Calculations on the (100) surface of orthorhombic TiNiGeV (Pmn2$_1$, no. 31) (d$_{slab}$ = 8.4 Å) with DFT-PBEsol (remark: doubtful) yield a surface energy γ of 1.95 J/m².
Calculations on the (100) surface of Cu2NiSn (Ama2) (4.3 Å film) with DFT-PBE yield a surface energy γ of 0.97 J/m².